Substitutional Ti on the Hf site (Ti<sub>Hf</sub>) in 1T-hafnium disulfide (P-3m1, No. 164) was studied in HSE (remark: this method missed its lab check on levels), where its zero-phonon line for hole capture in charge state -1 equals 1.39 eV, its Franck-Condon shift d<sub>FC</sub> for capture of a hole by a center of charge -1 equals 0.43 eV, its average phonon energy for hole capture in charge state -1 equals 36 meV, its lower-bound Huang-Rhys factor for capture of a hole by the defect with charge -1 equals 12.2, its classical barrier height E<sub>b</sub> for nonradiative h⁺ capture at q = -1 equals 0.52 eV and its PL peak position for radiative hole capture by the -1 charge state equals 0.95 eV. Within r2SCAN+rVV10 with HSE06 band edges, substitutional I on the Sb site (I<sub>Sb</sub>) in B3 aluminum antimonide is found to have a zero-phonon line for hole capture in charge state 0 of 1.19 eV, a Franck-Condon shift d<sub>FC</sub> for capture of a hole by a center of charge 0 of 0.23 eV and a photoluminescence linewidth at 300 K for recombination of a valence-band hole with the defect in charge state 0 of 0.27 eV. Within HSE, substitutional Hf on the Ga site (Hf<sub>Ga</sub>) in ordered Ga<sub>0.875</sub>Al<sub>0.125</sub>As (F-43m, No. 216) (ordered alloy, 24g site, 4 As neighbours at a mean 2.46 Å) (remark: this method missed its lab check on levels) is found to have a zero-phonon line for hole capture in charge state 0 of 1.32 eV, a Franck-Condon shift d<sub>FC</sub> for capture of a hole by a center of charge 0 of 0.07 eV, a PL peak position for radiative hole capture by the 0 charge state of 1.25 eV and a photoluminescence linewidth at 300 K for recombination of a valence-band hole with the defect in charge state 0 of 0.14 eV. Within HSE, substitutional Fe on the Zr site (Fe<sub>Zr</sub>) in lead zirconate (Pbam, No. 55) (remark: this method missed its lab check on levels) is found to have a zero-phonon line for hole capture in charge state -2 of 2.49 eV, a Franck-Condon shift d<sub>FC</sub> for capture of a hole by a center of charge -2 of 1.05 eV, an average phonon energy for hole capture in charge state -2 of 66 meV, a lower-bound Huang-Rhys factor for capture of a hole by the defect with charge -2 of 15.9, a classical barrier height E<sub>b</sub> for nonradiative h⁺ capture at q = -2 of 0.49 eV and a PL peak position for radiative hole capture by the -2 charge state of 1.44 eV. Substitutional H on the Se site (H<sub>Se</sub>) in ordered GeSe<sub>0.75</sub>S<sub>0.25</sub> (P-1, No. 2) (ordered compound, not a random alloy, Wyckoff site 2i, 3 × Ge at d<sub>avg</sub> = 2.57 Å) was studied in r2SCAN+rVV10 with HSE06 band edges (remark: this method missed its lab check on levels), where its zero-phonon line for hole capture in charge state 0 equals 0.75 eV. Substitutional Li on the Zr site (Li<sub>Zr</sub>) in zirconium silicate (I4<sub>1</sub>/amd, No. 141) was studied in r2SCAN with HSE06 band edges + a polaron self-interaction correction (remark: an unsure finite-size correction; a charge may not be stable), where its zero-phonon line energy E<sub>ZPL</sub> for capture of an electron by the defect with charge -2 equals 4.46 eV, its lattice relaxation energy for electron capture by the -2 charge state equals 1.25 eV, its average phonon energy for electron capture in charge state -2 equals 81 meV, its Huang–Rhys factor S (lower bound, electron capture, q = -2) equals 15.4, its classical ΔE<sub>b</sub> for nonradiative electron capture at charge -2 equals 2.05 eV and its emission linewidth at 300 K for electron capture by the -2 charge state equals 0.78 eV. Fe on Dy's site in cubic Dy2O3 (on the 8a site with 6 O neighbours at a mean 2.28 Å) was studied in DD-RSH-CAM (remark: this method missed its lab check on levels), where its zero-phonon line for hole capture in charge state -1 equals 4.80 eV, its Franck-Condon shift d<sub>FC</sub> for capture of a hole by a center of charge -1 equals 1.33 eV, its average phonon energy for hole capture in charge state -1 equals 59 meV, its lower-bound Huang-Rhys factor for capture of a hole by the defect with charge -1 equals 22.6, its classical barrier height E<sub>b</sub> for nonradiative h⁺ capture at q = -1 equals 2.27 eV and its PL peak position for radiative hole capture by the -1 charge state equals 3.47 eV. Within r2SCAN with HSE06 band edges, Rh on Zr's site in HfZrO4 (P21) (an ordered alloy) is found to have a zero-phonon line for hole capture in charge state -2 of 3.60 eV, a Franck-Condon shift d<sub>FC</sub> for capture of a hole by a center of charge -2 of 1.30 eV, an average phonon energy for hole capture in charge state -2 of 48 meV, a lower-bound Huang-Rhys factor for capture of a hole by the defect with charge -2 of 26.9, a classical barrier height E<sub>b</sub> for nonradiative h⁺ capture at q = -2 of 1.02 eV and a photoluminescence linewidth at 300 K for recombination of a valence-band hole with the defect in charge state -2 of 0.69 eV. Within DD-RSH-CAM, substitutional Nb on the Ga site (Nb<sub>Ga</sub>) in luzonite Ga<sub>0.75</sub>Al<sub>0.25</sub>As (alloy with an ordered atomic arrangement) is found to have a zero-phonon line energy E<sub>ZPL</sub> for capture of an electron by the defect with charge +1 of 1.49 eV, a lattice relaxation energy for electron capture by the +1 charge state of 0.13 eV, an average phonon energy for electron capture in charge state +1 of 30 meV, a Huang–Rhys factor S (lower bound, electron capture, q = +1) of 4.5, a classical ΔE<sub>b</sub> for nonradiative electron capture at charge +1 of 3.40 eV and a PL band maximum ħω_max for radiative capture of a CBM electron in charge state +1 of 1.35 eV. Within DD-RSH-CAM, substitutional Re on the In site (Re<sub>In</sub>) in ordered In<sub>0.25</sub>Al<sub>0.75</sub>P (P-43m, No. 215) (alloy with an ordered atomic arrangement) is found to have a zero-phonon line energy E<sub>ZPL</sub> for capture of an electron by the defect with charge +1 of 1.61 eV, a lattice relaxation energy for electron capture by the +1 charge state of 0.11 eV, a PL band maximum ħω_max for radiative capture of a CBM electron in charge state +1 of 1.50 eV and an emission linewidth at 300 K for electron capture by the +1 charge state of 0.18 eV. Substitutional Ru on the Ga site (Ru<sub>Ga</sub>) in ordered Ga<sub>0.5</sub>Al<sub>0.5</sub>Sb (P-4m2, No. 115) (alloy with an ordered atomic arrangement) was studied in r2SCAN+rVV10 with HSE06 band edges, where its zero-phonon line for hole capture in charge state 0 equals 0.55 eV. Substitutional Na on the Al site (Na<sub>Al</sub>) in ordered AlSb<sub>0.5</sub>As<sub>0.5</sub> (P-4m2, No. 115) (alloy with an ordered atomic arrangement) was studied in HSE (remark: may be too deep), where its zero-phonon line energy E<sub>ZPL</sub> for capture of an electron by the defect with charge -1 equals 0.49 eV, its lattice relaxation energy for electron capture by the -1 charge state equals 0.23 eV, its average phonon energy for electron capture in charge state -1 equals 34 meV, its Huang–Rhys factor S (lower bound, electron capture, q = -1) equals 6.9 and its classical ΔE<sub>b</sub> for nonradiative electron capture at charge -1 equals 0.07 eV. Within DD-RSH-CAM, substitutional B on the O site (B<sub>O</sub>) in ζ-niobium pentoxide (site 8f (2 × Nb, mean bond length 1.94 Å)) (remark: a lower state may be missing; an unsure finite-size correction) is found to have a zero-phonon line for hole capture in charge state +4 of 3.71 eV, a Franck-Condon shift d<sub>FC</sub> for capture of a hole by a center of charge +4 of 1.09 eV, an average phonon energy for hole capture in charge state +4 of 96 meV, a lower-bound Huang-Rhys factor for capture of a hole by the defect with charge +4 of 11.4, a classical barrier height E<sub>b</sub> for nonradiative h⁺ capture at q = +4 of 1.58 eV and a PL peak position for radiative hole capture by the +4 charge state of 2.62 eV. Within r2SCAN with HSE06 band edges, substitutional Rh on the Al site (Rh<sub>Al</sub>) in YAG (YAG) (Ia-3d, No. 230) (at the 16a Wyckoff position with 6 O nearest neighbours, average distance 1.92 Å) is found to have a zero-phonon line energy E<sub>ZPL</sub> for capture of an electron by the defect with charge +1 of 4.16 eV, a lattice relaxation energy for electron capture by the +1 charge state of 0.84 eV, an average phonon energy for electron capture in charge state +1 of 80 meV, a Huang–Rhys factor S (lower bound, electron capture, q = +1) of 10.4, a classical ΔE<sub>b</sub> for nonradiative electron capture at charge +1 of 3.32 eV and an emission linewidth at 300 K for electron capture by the +1 charge state of 0.64 eV. Substitutional Ti on the In site (Ti<sub>In</sub>) in ordered In<sub>0.5</sub>Al<sub>0.5</sub>P (P-4m2, No. 115) was studied in DD-RSH-CAM (remark: this method missed its lab check on levels), where its zero-phonon line for hole capture in charge state -1 equals 1.82 eV, its Franck-Condon shift d<sub>FC</sub> for capture of a hole by a center of charge -1 equals 0.16 eV, its average phonon energy for hole capture in charge state -1 equals 40 meV, its lower-bound Huang-Rhys factor for capture of a hole by the defect with charge -1 equals 4.0, its classical barrier height E<sub>b</sub> for nonradiative h⁺ capture at q = -1 equals 4.23 eV and its PL peak position for radiative hole capture by the -1 charge state equals 1.65 eV. Within DD-RSH-CAM, substitutional Ag on the Zn site (Ag<sub>Zn</sub>) in ordered ZnSe<sub>0.25</sub>S<sub>0.75</sub> (P-43m, No. 215) (alloy with an ordered atomic arrangement) (remark: a charge may not be stable; a lower state may be missing; this method missed its lab check on levels) is found to have a zero-phonon line energy E<sub>ZPL</sub> for capture of an electron by the defect with charge 0 of 2.76 eV, a lattice relaxation energy for electron capture by the 0 charge state of 0.28 eV, an average phonon energy for electron capture in charge state 0 of 31 meV, a Huang–Rhys factor S (lower bound, electron capture, q = 0) of 9.2, a classical ΔE<sub>b</sub> for nonradiative electron capture at charge 0 of 5.39 eV and a PL band maximum ħω_max for radiative capture of a CBM electron in charge state 0 of 2.47 eV.